The band of the antisymmetric C-H stretch of CH3 bonded to C (4 modes per cell) at the reacting site before the step O-H* + (O)2Hf(NEtMe)2* → (O)3Hf(NEtMe)* + HNEtMe (earlier: Hf(NEtMe)4 binds at O-H and loses NEtMe as HNEtMe, then the grafted group loses NEtMe as HNEtMe to another O-H) on amorphous SiO2 with 4.1 OH/nm² (1.5 nm² supercell) was studied in rev-vdW-DF2 (remark: one small patch, and a learned potential made the glass), where its average length of the stretching bonds equals 1.102 angstrom.